DFT results

According to r²SCAN, Ti2Ni-type Hf2Co (remark: metallic, and in good metals electrons carry most of the heat) has a bulk over shear modulus of 2.54, a longitudinal sound speed of 4.09 km/s, a transverse sound speed of 2.08 km/s, a mean sound speed of 2.33 km/s, a Debye temperature of 265 K and a minimum lattice thermal conductivity of 0.67 W/(m K). According to r²SCAN, Ca2MgNiGa6 (P-3m1, #164) has a permittivity at 633 nm (ε1) of -2.3 and a permittivity at 633 nm (ε2) of 15. At the r²SCAN level, La6Mg2CO (Fm-3m, #225) shows a formation energy of -0.75 eV per atom. At the r²SCAN level, LaYFe2Ge4 (Pm, #6) shows an electrons per atom (filled shells, La 5d) of 2.3, a band centre from the Fermi level (filled shells, La 5d) of -2.68 eV, an electrons per atom (filled shells, La 4f) of 0.2, a band centre from the Fermi level (filled shells, La 4f) of -1.75 eV, an electrons per atom (filled shells, Y 4d) of 2.1 and a band centre from the Fermi level (filled shells, Y 4d) of -2.58 eV. According to r2SCAN + SOC, PdS2O7 (P21/c, #14) has a valence spin splitting of 0.00 meV, a valence spin splitting coefficient α of 0.00 eV Å, a conduction spin splitting of 0.00 meV and a conduction spin splitting coefficient α of 0.00 eV Å. According to r²SCAN, Cu2AgZn3 (P4/mmm, #123) has a width of hyperbolic range of 0.00 eV and a mean interband ε2 from 800 to 2500 nm of 12. According to r²SCAN, Ti2PdPtGa2 (P-6m2, #187) (remark: metallic, and in good metals electrons carry most of the heat) has an electronic thermal conductivity by Wiedemann Franz at 300 K of 27 W/(m K), a bulk over shear modulus of 2.63, a longitudinal sound speed of 4.98 km/s, a transverse sound speed of 2.50 km/s, a mean sound speed of 2.81 km/s, a Debye temperature of 337 K and a minimum lattice thermal conductivity of 0.90 W/(m K). According to r²SCAN, La2Pd4SnP3 (P-4m2, #115) has a mean Bader charge (La) of 1.63 e, a mean Bader charge (Pd) of -0.46 e, a mean Bader charge (Sn) of 0.45 e and a mean Bader charge (P) of -0.63 e. According to r2SCAN+U, Rb2LaPuO6 (Fm-3m) has a magnetic moment of 0.00 μB per atom. At the r2SCAN+rVV10 level, SbNSe (P21/c) shows an elastic constant (C11) of 9.2 GPa, an elastic constant (C12) of 0.8 GPa, an elastic constant (C13) of 2.9 GPa, an elastic constant (C22) of 14.4 GPa, an elastic constant (C23) of 13.7 GPa and an elastic constant (C33) of 28.2 GPa. According to r²SCAN, Co2B (I4/mcm, #140) has an interband ε2 (3 eV) of 21 and an interband ε2 (5 eV) of 7.7. At the r²SCAN level, TiIrCuZn (I-4m2, #119) shows a calculated band gap with spin-orbit coupling of 0.00 eV.